Calculated properties

a-In–Ga–Zn–O with cation ratio In:Ga:Zn = 2:2:1, Ga atom (bonded to 4 O at 1.82 to 1.87 Å), defect-free, quenched sample 3 by DFT (r2SCAN) (remark: such values missed their lab check; a learned potential made the glass) → quadrupole coupling C_Q of ⁷¹Ga -12.4 MHz, field-gradient asymmetry η 0.30
a-In–Ga–Zn–O with cation ratio In:Ga:Zn = 1:3:6, Ga atom (with a share of the trapped electrons; neighbours O at 1.82, 1.90 and 1.91 Å; nearest metal Ga at 2.35 Å; 6.42 Å from the defect) at interstitial H (charge -1; as a hydroxyl; nearest metals Zn at 2.3 Å, Zn at 2.4 Å, Ga at 2.4 Å, Zn at 2.7 Å and Zn at 2.9 Å) by HSE06 on r²SCAN geometries (remark: such values missed their lab check; a learned potential made the glass; metals trap two of the electrons, and in HSE06 such forms are almost never as stable as charge +1) → quadrupole coupling C_Q of ⁷¹Ga -24.2 MHz, field-gradient asymmetry η 0.53
Al$_{0.75}$Sc$_{0.25}$N (wurtzite), Ca content 4.17% and Hf content 4.17% of cation sites, stress-free, one quasi-random Al32Sc12Hf2Ca2N48 cell, single domain by r²SCAN+rVV10 (remark: not checked against measurements) → piezoelectric constant e33 2.30 C/m², piezoelectric constant e31 -0.71 C/m², piezoelectric constant e15 -0.30 C/m², piezoelectric constant e31,f of a clamped film -2.02 C/m²
CF$_{2}$C(O)CCO* → CFC(O)CCO* + F* on Cu(111) by rev-vdW-DF2 (remark: this method missed its lab check) → activation barrier from the adsorbed reactant 0.58 eV
ZnO [P6$_{3}$mc], inversion domain boundary of the type IDB* on (10-10), repeated every 31 Å by DFT (r2SCAN) (remark: not checked against measurements; a shift away from the gap comes only from the repetition) → calculated band gap narrowing 0.011 eV, valence band edge relative to the perfect crystal's 0.023 eV, conduction band edge relative to the perfect crystal's 0.012 eV
β-phase Si$_{3}$N$_{4}$(0001) with surface group densities of 6.0 nm⁻² (NH$_{2}$) and 6.0 nm⁻² (NH), reaction N-H* + Si2Cl6 → N-Si(SiCl3)Cl2* + HCl (first ligand exchange; SiCl3 = trichlorosilyl), 1.50 nm² cell by r²SCAN+rVV10 (remark: not checked against measurements; other bonds change too) → reaction energy (from the separated reactants to the separated products) -0.33 eV, reaction energy (from the separated reactants to the adsorbed products, before desorption) -1.24 eV, desorption energy of the gaseous product 0.92 eV
sublimation 1/2 Ga2(C8H15N2)2(Et)4(s) → GaC12H25N2(g) (C8H15N2 has SMILES CCC(C)N=C1CCC[N-]1), molecular crystal, space group P21/c, 2 formula units per primitive cell, hypothetical packing copied from the Al analogue by rev-vdW-DF2 (remark: this method missed its lab check on differences between like compounds; this functional's sublimation energies depend on the pseudopotentials) → static sublimation energy (no vibrations) 125.9 kJ/mol, sublimation enthalpy at 298 K 120.3 kJ/mol
freestanding HfO$_{2}$ membrane with (100) faces and 8 cation layers, derived from the tetragonal P42/nmc polymorph, indexed on a 3.6 × 3.6 × 5.2 Å cell, with 3 × (O added as a peroxide) on each face per 37 Å² cell by r²SCAN+rVV10 (remark: not checked against measurements; it may have no barrier to the lower form; only metastable) → surface energy (mean of both faces, relative to the crystal and free O2 at 0 K) 2.44 J/m2, energy relative to the bulk monoclinic (P21/c) phase and free O2 at 0 K 826.8 meV per cation, energy above the lowest structure found for this film 83 meV per cation, magnitude of the difference between its faces' vacuum levels 0.40 eV
bare GaAs(110), Zn atom (in C2H5Zn; bonded to C, and to As of the surface) of reacted ZnEt2 (split into C2H5Zn (on As) and C2H5 (on Ga)), coverage 0.74 per nm² by PBEsol ΔSCF on r²SCAN+rVV10 geometries (remark: not checked against measurements; other products may be lower) → core-level Zn 2p3/2 binding-energy shift (relative to Zn bonded to 2 C in gaseous ZnEt2) -1.16 eV
substitutional vanadium at the Hf site in free-standing monolayer 1T-HfS$_{2}$ by r²SCAN+rVV10 + SOC (remark: one charge is never the lowest in HSE06 (negative U); such values missed their lab check) → transition level above valence band (+2/+1) -0.92 eV, transition level below conduction band (+2/+1) 2.49 eV, transition level relative to the vacuum level (+2/+1) -7.56 eV, transition level above valence band (+1/0) -0.06 eV, transition level below conduction band (+1/0) 1.62 eV, transition level relative to the vacuum level (+1/0) -6.70 eV
Heusler Rh2CuSn [Fm-3m], r2SCAN structure by r²SCAN + Boltzmann transport with a constant mean free path (remark: not checked against measurements) → transverse orbital magnetoresistance Δρ/ρ (averaged over three axes, with field times mean free path at 100 T nm) 0.41 %, transverse orbital magnetoresistance Δρ/ρ (averaged over three axes, with field times mean free path at 1000 T nm) 16 %, longitudinal orbital magnetoresistance Δρ/ρ (averaged over three axes, with field times mean free path at 100 T nm) 0.071 %, longitudinal orbital magnetoresistance Δρ/ρ (averaged over three axes, with field times mean free path at 1000 T nm) 1.7 %
solid Ti(C5Me5)(C6H13N2)(Me)2 (C6H13N2 has SMILES CCN=C(C)[N-]CC), molecular crystal, space group P212121, 4 formula units per primitive cell, hypothetical packing copied from the Hf analogue by r²SCAN-D4//rev-vdW-DF2 (remark: the same calculation in rev-vdW-DF2 missed its lab check on differences between like compounds) → static sublimation energy (no vibrations) 102.5 kJ/mol, sublimation enthalpy at 298 K (estimated as the static energy minus 2RT) 97.6 kJ/mol, D4 dispersion part of the static sublimation energy 69.9 kJ/mol
amorphous Al$_{2}$O$_{3}$ with a surface OH density of 7.2 nm⁻², C atom (bonded to 2 H, N and C) of intact adsorbed BuNH2, coverage 0.90 per nm² by PBEsol ΔSCF on r²SCAN+rVV10 geometries (remark: one small patch, and a learned potential made the glass; the surface is metastable, as it has a lower form) → core-level C 1s binding energy (from the vacuum level of the adsorbate-free surface, calibrated to one measured line) 291.65 eV
interstitial O at the 52.2° Σ75 asymmetric GB in bcc W with (3 -4 0)/(2 -11 10) planes, site ranked 61 of 117 from the most stable by a learned potential, 0.66 solute atoms per nm² by DFT (r2SCAN) → shortest O-W distance 2.06 Å, Bader charge of the O solute -1.29 e, Voronoi volume of the O solute 11.6 Å³
cyclo[CH(SiI$_{3}$)CHCHCHCH](ads) → C5H5(ads) + SiI$_{3}$(ads) over Si-terminated CoSi$_{2}$ (111) by rev-vdW-DF2 (remark: not checked against measurements) → reaction energy (each species adsorbed separately) -0.79 eV
single ruthenium adatom on Ta(110) whose surface layer is a quarter Pd by r²SCAN+rVV10 (remark: this method missed its lab check on metal adatoms; the added element's arrangement is assumed) → adsorption energy from the free atom (negative if bound) -6.269 eV